Formula & System & Theory & Remark & Result \\
\hline
near-interface N dangling bond back-bonded to two Si for Si$_3$N$_4$ on polar Al$_{0.25}$Ga$_{0.75}$N faces & 5.2 Å into the amorphous Si3N4 from interface 1, the metal face, (0001), of Al0.25Ga0.75N against Si3N4, total charge 0, reaction: N• + H2 → N-H + H & DFT-HSE06 & one path at one site in one model; not checked against measurements & E$_{IS}$ − E(DB⁰) − E(H$_2$, gas) 0.44 eV; TS energy referenced to the separated reactants, neutral dangling bond and gas-phase H$_2$ 1.11 eV; ΔE$_{FS}$ vs. DB⁰ + H$_2$(g) 0.27 eV; asymptotic reaction energy (separated reactants to separated products) 0.08 eV \\
a C dangling bond (backed by three Si) near the interface of SiO2 on the polar faces of 4H-SiC (model 3) & 0.8 Å into the 4H-SiC from interface 2, the C face, (000-1), of 4H-SiC against SiO2, total charge 0, reaction: C• + H2 → C-H + H & DFT-HSE06 & one path at one site in one model; this method missed its lab check & E$_{IS}$ − E(DB⁰) − E(H$_2$, gas) 0.85 eV; TS energy referenced to the separated reactants, neutral dangling bond and gas-phase H$_2$ 0.90 eV; ΔE$_{FS}$ vs. DB⁰ + H$_2$(g) 0.65 eV; asymptotic reaction energy (separated reactants to separated products) 0.16 eV \\
dangling bond on an N atom bonded to three Ga, near the Al$_2$O$_3$–Al$_{0.25}$Ga$_{0.75}$N(0001) interface & 1.0 Å into the Al0.25Ga0.75N from interface 2, the N face, (000-1), of Al0.25Ga0.75N against Al2O3, total charge 0, reaction: N• + H2 → N-H + H & r2SCAN+rVV10 & one path at one site in one model; the start was held apart, and is no minimum; not checked against measurements & E$_{IS}$ − E(DB⁰) − E(H$_2$, gas) 0.38 eV \\
an N dangling bond (backed by two Si) near the interface of Si3N4 on the polar faces of GaN & 2.7 Å into the amorphous Si3N4 from interface 1, the Ga face, (0001), of GaN against Si3N4, total charge 0, reaction: N• + H2 → N-H + H & r2SCAN+rVV10 & one path at one site in one model; the released atom ends up bonded, not free; not checked against measurements & E$_{IS}$ − E(DB⁰) − E(H$_2$, gas) 0.74 eV; TS energy referenced to the separated reactants, neutral dangling bond and gas-phase H$_2$ 1.06 eV; ΔE$_{FS}$ vs. DB⁰ + H$_2$(g) -0.72 eV; asymptotic reaction energy (separated reactants to separated products) 0.00 eV \\